First-principles data

## θ-TaN in P-6m2, +1.2% uniaxial strain along [0001]
GGA-PBE results
density of states within about 0.2 eV of the Fermi energy: 0.034 states/eV per atom
strain energy: 3.645 meV atom⁻¹
uniaxial stress (tension positive): 8.820 GPa

## Pb2BiPS6 in No. 12, on the lattice of Pb2BiSbS6
GGA-PBE results
remark: doubtful
density of states within about 0.2 eV of the Fermi energy: 0.362 states/eV per atom

## NbMoC2 in Pmm2, +0.5% biaxial strain in the (001) plane
SCAN results
density of states within about 0.2 eV of the Fermi energy: 0.622 states/eV per atom
Fermi velocity averaged over the Fermi surface: 3.706 10⁵ m/s
strain energy: 1.265 meV atom⁻¹
mean in-plane stress σ∥ (positive = tensile): 3.336 GPa

## VSiC2 in No. 186, on the lattice of TaSiC2
LAK results
density of states within about 0.2 eV of the Fermi energy: 0.528 states/eV per atom

## Cu3Au-type Ag3Au
GGA-PBEsol results
density of states within about 0.2 eV of the Fermi energy: 0.307 states/eV per atom
Fermi velocity averaged over the Fermi surface: 10.72 10⁵ m/s
VRH shear modulus G: 35.86 GPa
Young's modulus E in the Hill approximation: 98.65 GPa
C11: 159.0 GPa
C12: 118.5 GPa

## GaS (gallium(II) sulfide) in No. 216
PBE+D3(BJ) results
density of states within about 0.2 eV of the Fermi energy: 0.778 states/eV per atom
Fermi velocity averaged over the Fermi surface: 3.774 10⁵ m/s
ΔE (vs. R-3m phase): 461.5 meV atom⁻¹

## Cu2O3 (dicopper trioxide) in No. 224
GGA-PBE results
density of states within about 0.2 eV of the Fermi energy: 0.852 states/eV per atom

## Sr2TiNbO6 in No. 123, -3% biaxial strain in the (001) plane, other dimensions held
rev-vdW-DF2 results
density of states within about 0.2 eV of the Fermi energy: 0.183 states/eV per atom